Si4C in C2, Si-site Bi (Bi_Si) (site 4 of 5), substituted fraction x = 1/32 by r2SCAN → cell parameter a 11.23 angstrom, cell length b 5.018 angstrom, lattice constant c 7.879 angstrom, avg. dopant–NN distance (2 neighbors) 2.428 angstrom, ΔV_atom/V_atom 2.674 %
Zr2Al4C5 in C2/m, Al-site Cu (Cu_Al) (site 2 of 2), substituted fraction x = 1/12 by r2SCAN → cell parameter a 5.802 angstrom, cell length b 3.350 angstrom, lattice constant c 13.74 angstrom, avg. dopant–NN distance (4 neighbors) 2.128 angstrom, ΔV_atom/V_atom -0.043 %
TiCu2Rb2S4 in P4_2/mcm, Ti-site Ga (Ga_Ti), substituted fraction x = 1/4 by r2SCAN → cell parameter a 5.630 angstrom, lattice constant c 13.15 angstrom, avg. dopant–NN distance (4 neighbors) 2.278 angstrom, ΔV_atom/V_atom 0.365 %
Cd2SeTe in Pmn2_1, Te-site I (I_Te), dopant: I, 12.5% by r2SCAN → cell parameter a 4.541 angstrom, cell length b 8.982 angstrom, lattice constant c 6.367 angstrom, avg. dopant–NN distance (4 neighbors) 3.077 angstrom, ΔV_atom/V_atom 1.633 %
Mo3W2S10 in Cm by r²SCAN+D3(BJ) → cell parameter a 12.47 angstrom, cell length b 3.171 angstrom, lattice constant c 14.22 angstrom, density 6.039 g/cm³, ⟨d_NN⟩ 2.400 angstrom, lattice angle β of the conventional cell 107.2 °
Sc4Mg3Se8 in C2/m by PBEsol → cell parameter a 10.78 angstrom, cell length b 10.77 angstrom, lattice constant c 7.609 angstrom
HfScN in P3m1 by r2SCAN → cell parameter a 3.221 angstrom, lattice constant c 5.262 angstrom, density 8.337 g/cm³, ⟨d_NN⟩ 2.231 angstrom, shortest nearest-neighbor distance 2.227 angstrom
WBaO4 in C2/c by r2SCAN → cell parameter a 7.994 angstrom, cell length b 12.66 angstrom, lattice constant c 5.653 angstrom